First-principles data

At the DFT-r2SCAN level, PdAu5 in Cmmm shows a lowest optical phonon at the zone centre (negative if imaginary) of 70.95 cm⁻¹.